Calculated properties

LAK on r2SCAN geometries run on low-density a-InGaZnO4 (ρ = 5.53 g/cm³), Zn atom (bonded to 4 O; 3.83 Å from the defect) at interstitial H (charge -1; as H on metal; nearest metals Ga at 1.7 Å, Ga at 2.0 Å, Zn at 2.9 Å, Ga at 2.9 Å and Ga at 3.4 Å) (remark: such values missed their lab check; a learned potential made the glass; usually not the lowest form at this charge; includes a lasting rearrangement of the glass) finished: ⁶⁷Zn NMR quadrupolar coupling parameter C_Q = -19.7 MHz